First-principles data

| Formula | Space group | Functional | ΔEf [eV per atom] |
|---|---|---|---|
| LiPb3 | Pm-3m | r2SCAN meta-GGA | -0.15 |
| AuCu3-type ThSn3 | Pm-3m | DFT (PBEsol) | -0.50 |
| RbPt3Bi2 | I4/mmm | r2SCAN+rVV10 | 0.01 |
| SrBi | P6_3/mmc | DFT (PBE) | -0.84 |